Simulation summary

compound	space group	method	remark	magnetic moment [μB/atom]
Ca2SeS	R3m	r²SCAN+rVV10	-	0.0
Bi4Si3O13	C2	HSE06 hybrid DFT	-	0.0
indium gallium telluride In3GaTe4	I-42m	r²SCAN+rVV10	-	0.0
nickel iron oxide Ni13FeO14	C2/m	r²SCAN+U	-	0.0
Re4As6S3	R3m	r²SCAN+rVV10	-	0.0
TaLi2KSi4O12	C2	r2SCAN meta-GGA	-	0.0
potassium lithium lead iodide K5LiPb3I12	P2/m	HSEsol	-	0.0
iron cobalt nickel silicide Fe5Co9NiSi5	Pmn2_1	r2SCAN meta-GGA	the magnetic order is undecided	1.4
scandium nickel boride Sc3Ni7B2	P6_3/mmc	DFT (PBEsol)	-	0.0
zirconium tantalum nitride Zr3TaN4	Pm-3m	r2SCAN meta-GGA	-	0.0
neodymium aluminum carbide NdAl3C3	R3m	r²SCAN+rVV10	4f moments left out	0.0
Zn6La12CsGe5AsO13	P2_1/m	r2SCAN meta-GGA	-	0.0
potassium tungsten oxide K2W2O7	P2_1/c	r2SCAN meta-GGA	-	0.0
potassium strontium nickel germanide K2SrNi4Ge4	I4/mmm	r2SCAN meta-GGA	-	0.0
orthorhombic PtSi	Pnma	r²SCAN+rVV10	-	0.0
barium thorium tantalum oxide Ba2ThTaO6	I4/m	r2SCAN meta-GGA	-	0.0
hafnium zirconium tantalum nitride Hf2ZrTa4N8	P2/m	DFT (PBEsol)	-	0.0
tantalum molybdenum arsenide TaMo13As	P4/nmm	DFT (PBEsol)	-	0.0
Ta2Ru2LaBa3O12	Pn-3m	r2SCAN meta-GGA	-	0.1
CsCdIn2As3	P42/mmc	r2SCAN meta-GGA	-	0.0
V-Pt compound VPt8	I4/mmm	r2SCAN meta-GGA	the magnetic order is undecided	0.0
Rb5AsSe4	P2_1	HSE06+D3	-	0.0
Sr-Ca-Ni compound SrCa4Ni18	R3m	r2SCAN meta-GGA	the magnetic order is undecided	0.4
CoGaGe	Pnma	r2SCAN meta-GGA	-	0.0